Mn5GeO12 [Cmmm] by r2SCAN+U => ρ_calc 5.37 g cm⁻³
La2Fe5Ir12 [R-3m] by r2SCAN (remark: the magnetic order is undecided) => net magnetic moment μ 0.26 Bohr magnetons per atom
NiCo2S4 [Fd-3m] by r2SCAN => volume 14.4 Å³/atom
MoAu4O4 [Pca2_1] by r2SCAN => net magnetic moment μ 0.00 Bohr magnetons per atom
ZnNiMn2(111) [Fm-3m] by r2SCAN => vacuum work function 3.87 eV
TiZr2O6 [P2_12_12_1] by r2SCAN => net magnetic moment μ 0.00 Bohr magnetons per atom
TaCo2Ge [I4/mmm] by r2SCAN => formation energy per atom -0.17 eV per atom
NbTeF2 [P4/mmm] by r2SCAN+rVV10 => ρ_calc 6.02 g cm⁻³, formation energy with respect to competing phases 162 meV/atom, energy of cohesion 4.85 eV per atom, electronic density of states at the Fermi level N(E_F) 0.32 per eV per atom
Ni2BaCl6 [P-1] by r2SCAN+U => theoretical direct gap E_g^dir 3.07 eV
GaScO [Pc] by r2SCAN => ρ_calc 5.14 g cm⁻³, formation energy with respect to competing phases 91 meV/atom, energy of cohesion 5.52 eV per atom, electronic density of states at the Fermi level N(E_F) 0.12 per eV per atom
HfCa4As4 [P-1] by r2SCAN => theoretical bandgap energy 0.00 eV
SrNaP [P4/nmm] by r2SCAN => volume 25.6 Å³/atom
GdHBr [R3m] by r2SCAN+rVV10 => largest atomic magnetic moment 7.04 μB, saturation magnetisation μ_0M_s 0.00 T, abs(P(E_F)) 0.00 %, E(lowest non-FM order) − E(FM) -6 meV per magnetic atom
GaInZn3N4 [P1] by r2SCAN => ρ_calc 6.13 g cm⁻³, formation energy with respect to competing phases 34 meV/atom, energy of cohesion 3.35 eV per atom
V2MoSe6 [P63/mmc] by r2SCAN+rVV10 (remark: the magnetic order is undecided) => largest atomic magnetic moment 1.04 μB, saturation magnetisation μ_0M_s 0.00 T, E(lowest non-FM order) − E(FM) -1 meV per magnetic atom
SiB5C(11-1) [Cm] by r2SCAN (remark: may be polar) => specific surface energy 2.76 J/m^2
NiSrC [Cm] by r2SCAN => ρ_calc 5.02 g cm⁻³, formation energy with respect to competing phases 111 meV/atom, energy of cohesion 4.73 eV per atom, electronic density of states at the Fermi level N(E_F) 0.26 per eV per atom
BiIn5Se [P3m1] by r2SCAN+rVV10 => ρ_calc 7.07 g cm⁻³, formation energy with respect to competing phases 48 meV/atom, energy of cohesion 2.79 eV per atom, electronic density of states at the Fermi level N(E_F) 0.31 per eV per atom
boron carbide (B4C) [Cmc2_1], (010) surface by r2SCAN => specific surface energy 3.21 J/m^2
Cu2BiO3 [I4/mmm] by r2SCAN+rVV10 => ρ_calc 8.44 g cm⁻³, energy of cohesion 4.10 eV per atom, electronic density of states at the Fermi level N(E_F) 0.201 per eV per atom
HfN2 [I4/mcm], (111) surface by r2SCAN => specific surface energy 1.74 J/m^2
Al2Ca3As4 [C2/m] by HSE06 => theoretical bandgap energy 1.31 eV
TiV2O4 [P2/m] by r2SCAN+U => net magnetic moment μ 0.00 Bohr magnetons per atom
Pd6FeTi [P6_3/mmc] by r2SCAN => volume 14.6 Å³/atom